DFT results

## reaction MoCl5(g) → Mo(s) + 5/2 Cl2(g)
RPBE//rev-vdW-DF2 results
remark: this method missed its lab check, putting depositions too far uphill
electronic reaction energy: 5.01 eV
reaction free energy with each gas at 1 bar (200 °C): 4.12 eV
reaction free energy with each gas at 1 bar (300 °C): 3.95 eV
reaction free energy with each gas at 1 bar (400 °C): 3.78 eV

## reaction Ru(EtCp)2(g) + 37 O3(g) → Ru(s) + 14 CO2(g) + 37 O2(g) + 9 H2O(g)
r2SCAN+rVV10//rev-vdW-DF2 results
remark: this method missed its lab check, putting depositions too far uphill
electronic reaction energy: -141.99 eV
reaction free energy with each gas at 1 bar (200 °C): -156.67 eV
reaction free energy with each gas at 1 bar (300 °C): -159.86 eV
reaction free energy with each gas at 1 bar (400 °C): -162.97 eV